First-principles data

Crystal & Space group & Case & Theory & Remark & Isotropic ¹⁷O HFCC [MHz] & ¹⁷O axial hyperfine parameter b with A∥ = a + 2b [MHz] \\
\hline
alpha-Al2O3 & R-3c & Mg on Al's site next to interstitial H, charge +1, spin 1/2, about C1 symmetry, nucleus: O with 4 Al at 1.87 to 2.03 Å, 2.46 Å from the atom with the most spin & r²SCAN on HSE06 geometries & this charge is never the stable one; in a test radical the isotropic part was over 25% off the all-electron value & -24.9 & -25.5 \\